1. amorphous multicomponent oxide with In, Ga and Zn cations in a mole ratio of 1:4:1, O atom (bonded to 1 In, 1 Ga and 1 Zn; 3.42 Å from the defect) at an O vacancy (charge +2; the missing O was bonded to 1 In and 2 Ga; nearest metals Ga at 2.1 Å, In at 2.1 Å, Ga at 2.6 Å, Ga at 3.0 Å and In at 3.5 Å): HSE06 on r2SCAN geometries (remark: such values missed their lab check; a learned potential made the glass) nuclear quadrupole coupling constant C_Q of ¹⁷O 4.95 MHz
2. 4H-silicon carbide, defect pair of Si on the C site and substitutional Ti on the Si site (Si_C–Ti_Si), 4H polytype, charge +1, spin 1/2, on the quasi-cubic site of C and the quasi-cubic site of Si, about C3v symmetry, nucleus: Ti with 4 C at 1.97 to 2.16 Å and 4 Si at 2.49 to 2.57 Å, part of the defect, 2.49 Å from the atom with the most spin: DD-PBE0 on HSE06 geometries (remark: transition-metal guests' couplings missed their lab check; the orbital term is left out, and may be large) axial component of the ⁴⁷Ti hyperfine tensor, (A∥ − a_iso)/2 -6.06 MHz
3. bare (010) surface of NiSi (space group Pnma, b < a and b < c), N atom (in C8H24N4Ta; bonded to 2 C and Ta; one of 2 alike) of reacted Ta(NMe2)5 (split into C8H24N4Ta (on Ni and Si) and C2H6N (on Ni and Si)), coverage 0.44 × 10¹⁴ cm⁻²: r2SCAN+rVV10 (remark: the thin slab distorts; the surface is metastable, as it has a lower form; other products may be lower) shortest N–C bond length 1.45 Å, maximum bond distance r_max(N–C) 1.46 Å, N-Ta bond distance 2.05 Å, perpendicular height above the outermost heavy atom of the adsorbate-free substrate 4.4 Å
4. antimony telluride, Sb PKA, tetradymite, CN = 6 (Te), 140-atom cell, T = 0 K, r2SCAN+rVV10 cell parameters, knock-on direction ≈3° off [0001] and 53° off the line to a bonded neighbour, straight path missing the Te atom 4.8 Å ahead by 2.2 Å, E_PKA = 4.38 eV, single trajectory: RPBE on r2SCAN geometries (remark: not checked against measurements) excess potential energy ΔE_pot over the pristine lattice at the trajectory's highest-energy snapshot 3.34 eV
5. the gas-phase protolysis BCl2OCH3 + CH3OH → BCl(OCH3)2 + HCl: PW6B95-D3(BJ)//ωB97X-D3(BJ) (remark: the same calculation in ωB97M-V missed its lab check on activation energies) activation enthalpy ΔH‡ at 298 K for the singlet pathway from isolated reactants 24.3 kJ mol⁻¹
6. anatase titanium dioxide in I41/amd, substitutional Co on the Ti site (Co_Ti), charge +2, spin 3/2, about C1 symmetry, nucleus: O with 1 Co at 1.85 Å and 2 Ti at 1.97 Å, 1.85 Å from the atom with the most spin: r2SCAN on HSE06 geometries (remark: a lower, rearranged state exists) CQ(¹⁷O) -5.82 MHz, local spin population from Voronoi analysis 0.066 electrons
7. SiHI2 adsorbed on Si-terminated tetragonal MoSi2(112) precovered with 14.5 F per nm², 1.24 nm² cell: rev-vdW-DF2 (remark: this method missed its lab check on clean surfaces; the surface itself rearranges; the layer rearranges into a higher form than its reference, and a lower one may exist; an adsorbed state may be short-lived; the layer has a lower arrangement that the search missed; may include a further rebuilding of the surface) E_form (ref. HI(g), SiH4(g), H2(g)) -1.63 eV, E_ads − E_ads(clean surface), positive if weaker 1.04 eV
8. wurtzite GaN in P63mc, Mn on Ga's site next to interstitial F, in its lowest form at each charge: r²SCAN (remark: not checked against measurements) V_rel (q = 0) 6.8 Å3, rate of change of formation energy with (001) in-plane biaxial tensile strain at charge 0 -84 meV/%, strain sensitivity of the defect formation energy under [100] uniaxial tensile stress, signed minimum over orientations (q = 0) -38 meV/%, highest slope of formation energy vs. tensile strain among defect orientations, uniaxial stress along [100], charge 0 -9 meV/%
9. alpha-Al2O3 in R-3c, Cd on Al's site, charge 0, spin 1/2, about C1 symmetry, nucleus: O with 3 Al at 1.81 to 1.93 Å and 1 Cd at 2.06 Å, 2.99 Å from the atom with the most spin: HSE l = 1 component of the spin population in the atom's PAW sphere 0.047 electrons
10. perovskite-type SrTiO3 in which barium replaces 1 of the strontium atoms and zirconium replaces 1 of the titanium atoms in 8 formula units, one quasi-random cell, stress-free, space group R3, pseudocubic axes a ≤ b ≤ c, single domain at 0 K and fixed strain: r2SCAN+rVV10 with PBEsol's Born charges and ε∞ (remark: this method missed its lab check; the cell is polar, so this may be a frozen ferroelectric's response; omits the quantum motion that keeps real SrTiO3 non-polar) smallest principal value of the zero-frequency dielectric tensor 62.8, intermediate principal component of the diagonalized static dielectric tensor 104, static dielectric constant κ along the highest-permittivity principal axis 104
11. N2O adsorbate on Ru(0001) with an existing adlayer of 1.9 C5H4Me per nm², in-plane cell area 1.59 nm²: rev-vdW-DF2 net Bader charge of the adsorbate -1.24 e, adsorption-induced work function shift Δφ 0.21 eV, highest adsorbate normal-mode frequency (harmonic approximation) 968 cm^-1
12. reaction cyclo[C(CH)CHCHCHCH]* → CHCHCHCHCCH* on Hf/N-terminated HfN(100): harmonic transition-state theory on RPBE//rev-vdW-DF2 log10 k_fwd (s⁻¹) at 200 °C -2.3, log10 k_fwd (s⁻¹) at 300 °C 0.5, log10 k_fwd (s⁻¹) at 400 °C 2.5, log₁₀ of the backward rate constant kb (s⁻¹) at 300 °C 5.8
13. amorphous multicomponent oxide with In, Ga and Zn cations in a mole ratio of 1:2:1, nearest metal to an H on metal at interstitial H (charge -1): HSE06 ΔSCF on r2SCAN geometries (remark: not checked against measurements; a learned potential made the glass; without the cell's charged background, about 0.2 eV higher per unit of positive charge; some sites include a lasting rearrangement of the glass; most sites probably have a lower form) ΔEB(In 3d) relative to the In average in the defect-free film (mean of 4 sites where the atom is In) 0.01 eV, minimum In 3d core-level binding-energy shift over 4 In sites (relative to the In mean in the defect-free film) -0.33 eV, In 3d binding energy minus its mean over In atoms in the defect-free film, highest of 4 sites where the atom in question is In 0.41 eV
14. orthorhombic antipolar ZrO2 (space group No. 61, Pbca) containing lanthanum on 12.5% of its cation sites and charge-balancing oxygen vacancies on 3.12% of its O sites, epitaxially strained to the (111) plane of the polar phase at +2% biaxial strain, in its own lowest-energy orientation, single Zr28La4O62 SQS: GGA-PBEsol (remark: not checked against measurements) smallest of the three pseudocubic lattice parameters 5.162 Å, median of the three pseudocubic lattice parameters 5.198 Å, largest pseudocubic lattice parameter 5.292 Å
15. molybdenum monocarbide in P-6m2, vanadium diffusing by the vacancy mechanism, on the Mo sublattice, in a pair with one Mo vacancy: optB86b-vdW on r2SCAN geometries (remark: the same calculation in r2SCAN missed its lab check) activation energy of diffusion at a fixed vacancy concentration 2.84 eV
16. an O vacancy with added N near the interface of SiO2 on Si0.75Ge0.25(001) strained to Si, 0.3 Å into the Si0.75Ge0.25 from interface 1: HISS (remark: one site in one model; the defect moves or rebonds away from this site; the same calculation in HSE06 missed its lab check) thermodynamic charge transition level ε(+1/-1) referenced to the Si0.75Ge0.25 valence band maximum 0.33 eV
17. Cr(001)/P4mm-BaTiO3(001)/Cr(001) junction in short circuit, 17 cation planes thick, ending in BaO, bcc Cr strained to fit the film, started as one domain, polarity named as it started: r2SCAN+rVV10 (remark: not checked against measurements; the film split into two opposed domains, so its polarization and field are only means; carriers spilled into the film in r2SCAN+rVV10, so barriers and fields reflect a pinned band edge, not the interface; rough, as the potential in the film isn't linear) E⊥ in the film (normal to the film plane, negative if opposing P) 0.0 MV/cm
18. tetragonal (P42/nmc) Hf0.5Zr0.5O2 with Ga on 9.38% of the cation sites and P on 9.38% of the cation sites, stress-free, one quasi-random Hf13Zr13Ga3P3O64 cell: r2SCAN+rVV10 (remark: not checked against measurements; the tetragonal cell is distorted, and is tetragonal only on average) mean optical dielectric constant 4.64
19. the reaction NH3* + F* → NH2* + HF* on Si-terminated Mo5Si3(110): rev-vdW-DF2 (remark: not checked against measurements) ΔE of reaction with adsorbates at infinite separation 0.62 eV
20. the transition state for diffusion of O into the Cu(100) surface, the most weakly bound atom of an adsorbed layer of 5.1 O atoms/nm² (3 per cell), with the others left on the surface, between its most stable site up to 2.15 Å deep and that 2.15 to 4.3 Å deep: rev-vdW-DF2 largest atomic displacement in the host lattice caused by all the cell's oxygen atoms together 0.77 Å, lattice distortion energy of the host per cell, induced by all O atoms together 2.11 eV
21. Mo((CH3)3CN)2Cl2 adsorbed on Mo(110) precovered with 6.8 Cl per nm², in-plane cell area 1.75 nm²: rev-vdW-DF2 (remark: a ligand has nearly left the adsorbed molecule) minimum Mo-Mo bond length between adsorbate and surface 2.75 Å, closest N(ads)–Mo(surf) contact 2.07 Å, closest Cl(ads)–Mo(surf) contact 2.49 Å, r_max(C–C), adsorbate-internal bonds 1.54 Å, maximum Mo–N bond distance in the adsorbate 1.90 Å, maximum C–N bond distance in the adsorbate 1.49 Å
22. rhombohedral lanthanum aluminate, O vacancy defect (Vac_O), total magnetic moment 1 μB for q = +1 and 0 μB for q = 0: DD-r2SCAN (remark: such barriers missed their lab check, and real ones can be far lower) classical e⁻ capture barrier (CCD curve crossing, q_initial = +1) 0.15 eV, Marcus barrier for electron capture in charge state +1 0.12 eV
23. monoclinic hafnium oxide in P21/c, defect pair of substitutional Mg on the Hf site and a H interstitial defect (Mg_Hf–H_i), total magnetic moment 1 μB for q = -2 and 0 μB for q = -3, metastable configuration at q = -2: r2SCAN + one-dimensional multiphonon theory with HSE06 coupling (remark: one charge is never the lowest (negative U); the pair isn't bound at some charges; one vibration describes it poorly; the host also self-traps holes; other routes probably dominate; such values missed their lab check badly, and real capture can be far faster) hole capture cross-section σp at 300 K via direct multiphonon emission, defect charge q = -3 before capture 1.8e-16 cm²
24. H3PO4-mediated hydrolysis of the Si-O bond in the Si(CH2OH)(OH)2-OSiH3 cluster (low-k film or silane monolayer model) in aqueous solution, 1 M etchant, 3 more waters treated explicitly, associative channel: r2SCAN-D4/SMD//B3LYP-D4 (remark: this method missed its lab check; in ωB97M-V/SMD it lies below a neighboring minimum, so is no barrier from that side; a structure keeps a stray imaginary mode) free energy of TS1 (Si–O formation with H transfer) relative to the isolated reactants at 25 °C 51.0 kJ mol⁻¹
25. HfO2:Sn (Pca2₁, Sn on 6.25% of cation sites), ε_biax = 0%, (001) film, one Hf30Sn2O64 SQS, monodomain, axes: 1 long, 3 along P (P = 0 in fluorite): r²SCAN (remark: not checked against measurements) stress-form piezoelectric constant (e33) -1.63 C/m², stress-form piezoelectric constant (e31) -2.53 C/m², stress-form piezoelectric constant (e32) -1.68 C/m², stress-form piezoelectric constant (e15) -0.42 C/m², stress-form piezoelectric constant (e24) 0.52 C/m²
26. gas-phase dissociation TeCl(OtBu)⁺ → Te(OtBu)⁺ + Cl: ωB97M-V//ωB97X-D3(BJ) (remark: not checked against measurements) 0 K dissociation energy 2.60 eV
27. HfZrO4 in Pc, La on Zr's site next to Sr on Hf's site, an ordered alloy, in its lowest form at each charge: DD-r2SCAN (remark: the pair may not be bound; not checked against measurements) lowest principal value of the force dipole tensor at defect charge q = -3, Fermi level at the top of the valence band (positive when it dilates the crystal) 31.8 eV, intermediate principal double-force moment of the defect (elastic dipole, positive = expansive), charge -3, Fermi level at the top of the valence band 41.6 eV, largest principal value of the elastic dipole tensor in charge state -3 with the Fermi level at the VBM (positive for lattice expansion) 56.1 eV
28. (110)-oriented silicon in which every top surface atom carries one H atom, etch step (*Si)(*SiH)2Si(CH3) + HF(g) → (*Si)(*SiH)SiF(CH3) + *SiH2 (HF breaking the Si-Si chain bond), simulation cell of 1.25 nm²: r2SCAN+rVV10 length of the new silicon–fluorine bond in the reaction product 1.64 Å, length of the new silicon–hydrogen bond in the reaction product 1.50 Å
29. boron nitride, N PKA, hexagonal BN structure, atom with 3 B neighbours, 192 atoms at 0 K, lattice from r2SCAN+rVV10, recoil direction [-0.1 -0.52 0.62 1] (77° from a bond), passing 1.2 Å from the B atom 3.0 Å along the path, one run with a 24.8 eV recoil: HSE06 on r2SCAN geometries (remark: not checked against measurements) excess potential energy ΔE_pot over the pristine lattice at the trajectory's highest-energy snapshot 20.44 eV
30. boron phosphide in F-43m, under uniaxial tension along [110], all other stress components relaxed: r²SCAN volume change at 1% tensile strain 0.8 %, volume change at 2.5% tensile strain 2.0 %, volume change at 5% tensile strain 3.9 %, volume change at 7.5% tensile strain 5.8 %, volume change at 10% tensile strain 7.6 %, volume change at 12.5% tensile strain 9.5 %
31. a single Ni adatom at an A step (with a square microfacet) of Ag(111): r2SCAN+rVV10 (remark: functionals disagree on its spin) d(Ag)_min at the bottom of the step 2.53 Å, Bader charge at the foot of the step 0.13 e, absolute Hirshfeld spin moment at the foot of the step 1.02 μB
32. amorphous multicomponent oxide with In, Ga and Zn cations in a mole ratio of 2:3:1, In atom (with a share of the trapped electrons; neighbours O at 2.18, 2.21, 2.22 and 2.22 Å; H at 2.14 Å; nearest metal Ga at 2.60 Å; 1.55 Å from the defect) at an O vacancy holding one H (charge -1; as H on metal; the missing O was bonded to 1 In, 2 Ga and 1 Zn; nearest metals In at 1.6 Å, Ga at 2.0 Å, Ga at 2.1 Å, Zn at 2.7 Å and Ga at 3.5 Å): r²SCAN (remark: such values missed their lab check, which had only other elements; a learned potential made the glass; it may ionize in a larger cell; metals trap two of the electrons, and in HSE06 such forms are almost never as stable as charge +1) ¹¹⁵In nuclear quadrupole coupling constant (C_Q) -230 MHz, electric-field-gradient (EFG) asymmetry η 0.55